r²SCAN gives a Ga atom (neighbours O at 1.81, 1.81 and 1.84 Å; nearest metal Ga at 2.99 Å; 1.78 Å from the defect) at an O vacancy (charge +1; the missing O was bonded to 2 Ga and 1 Zn; nearest metals Ga at 1.7 Å, Ga at 1.8 Å, Zn at 2.0 Å, In at 3.7 Å and Zn at 3.8 Å) in amorphous InGaZnO4 (remark: a learned potential made the glass; this form is never the stable one in HSE06) a site-projected s spin magnetisation (PAW sphere) of 0.040 electrons, a p-electron spin moment of the atom within its PAW sphere of 0.053 electrons and an on-site d spin population (PAW sphere) of 0.011 electrons.

r²SCAN gives an In atom (neighbours O at 2.07, 2.08, 2.10, 2.18, 2.29 and 2.54 Å; nearest metal Zn at 3.06 Å; 4.94 Å from the defect) at an O vacancy (charge +1; the missing O was bonded to 1 In, 1 Ga and 2 Zn; nearest metals Ga at 1.8 Å, In at 2.3 Å, Zn at 2.3 Å, Zn at 2.5 Å and Zn at 3.4 Å) in amorphous 4:1:1 indium-gallium-zinc oxide (remark: a learned potential made the glass; it may ionize in a larger cell; this form is never the stable one in HSE06) a site-projected s spin magnetisation (PAW sphere) of 0.005 electrons, a p-electron spin moment of the atom within its PAW sphere of 0.004 electrons and an on-site d spin population (PAW sphere) of 0.001 electrons.

LAK on r2SCAN geometries gives a Ga atom (neighbours O at 1.89, 1.92 and 2.01 Å; nearest metal Ga at 2.89 Å; 1.85 Å from the defect) with the most spin in its sphere at an O vacancy (charge +1; the missing O was bonded to 2 Ga; nearest metals Ga at 1.9 Å, Ga at 2.9 Å, Ga at 3.1 Å, Ga at 3.4 Å and Ga at 3.5 Å) in amorphous Ga2O3 (remark: a learned potential made the glass; this form is never the stable one in HSE06) a site-projected s spin magnetisation (PAW sphere) of 0.242 electrons, a p-electron spin moment of the atom within its PAW sphere of 0.131 electrons and an on-site d spin population (PAW sphere) of -0.006 electrons.